DFT results

[DFT (r2SCAN)] BiNbO4 (bismuth niobate) (Cmcm): formation energy = -2.2 eV atom⁻¹
[DFT (r2SCAN)] titanium platinum phosphide TiPt5P (P4/mmm): formation energy = -0.7 eV atom⁻¹
[PET-OMat-S (machine-learned potential)] Ta-Pd-Au-Zn compound Ta3PdAu2Zn6 (Cmmm): formation energy = -0.1 eV atom⁻¹
[DFT (r2SCAN)] Ba-Mg-Al-Ga compound Ba4Mg4AlGa3 (I4mm): formation energy = -0.3 eV atom⁻¹
[DFT (LDA)] Zr-Hg-Al compound Zr2HgAl (P4/mmm) (remark: doubtful: it includes the strain energy of another functional's geometry): formation energy = -0.5 eV atom⁻¹
[DFT (r2SCAN)] In3Al2Sb2As3 (Imm2): formation energy = -0.4 eV atom⁻¹
[DFT (PBEsol)] Co2As (dicobalt arsenide) (I4/mmm): formation energy = -0.2 eV atom⁻¹ [experiment: Co2As (phase not stated): formation enthalpy = -39.7 kJ/mol (298.15 K)]
[DFT (PBEsol)] TaMoRuRh5 (Pmm2): formation energy = -0.4 eV atom⁻¹
[MACE-MPA-0 (machine-learned potential)] Cu2CoI4 (Fmm2): formation energy = -0.3 eV atom⁻¹
[hybrid DFT (HSE06)] gold bismuth sulfide AuBiS (P1) (remark: doubtful: it includes the strain energy of another functional's geometry): formation energy = 0.0 eV atom⁻¹
[DFT (r2SCAN)] hafnium manganese boride Hf2Mn6B (Fm-3m): formation energy = -0.1 eV atom⁻¹
[SevenNet-l3i5 (machine-learned potential)] scandium hafnium nitride Sc5Hf3N8 (R-3m): formation energy = -2.0 eV atom⁻¹
[optPBE-vdW] SnGeSSe3 (P2_1/m): formation energy = -0.3 eV atom⁻¹
[vdW-DF-cx] Mn-Pb-Al compound Mn5Pb2Al (I4/mmm) (remark: doubtful: it includes the strain energy of another functional's geometry): formation energy = 0.5 eV atom⁻¹
[DFT (r2SCAN)] RbKGe2H6 (Pm): formation energy = -0.2 eV atom⁻¹
[vdW-DF-cx] CaSn2ZnO4 (Imm2) (remark: doubtful: it relaxed to a cell whose proportions differ from the given one's by over 8%): formation energy = -1.7 eV atom⁻¹
[DFT (r2SCAN)] Sc5In3 (I4/mmm) (remark: doubtful: it includes the strain energy of another functional's geometry): formation energy = -0.4 eV atom⁻¹
[MS1] Sr4In2Hg6Sn3Ge5 (Fmm2) (remark: doubtful: it includes the strain energy of another functional's geometry): formation energy = -0.4 eV atom⁻¹
[WC] CdSO4 (C2/c) (remark: doubtful: it includes the strain energy of another functional's geometry): formation energy = -1.3 eV atom⁻¹ [experiment: CdSO4 (Pmn21): formation enthalpy = -935 kJ/mol, or -1.62 eV/atom (298 K)]
[DFT (PBEsol)] Ga7N3As4 (R3m): formation energy = -0.1 eV atom⁻¹
[DFT (PBEsol)] V-Al-Sn compound V6AlSn (P-3): formation energy = -0.1 eV atom⁻¹
[r²SCAN+D3(BJ)] vanadium tin platinum sulfide V2SnPt2S10 (Cm): formation energy = -0.7 eV atom⁻¹
[hybrid DFT (HSE06)] zirconium nickel gold silicide ZrNiAuSi2 (I-4m2): formation energy = -0.6 eV atom⁻¹
[MACE-MPA-0 (machine-learned potential)] Ti2NbHfSi4 (Pmmm): formation energy = -0.5 eV atom⁻¹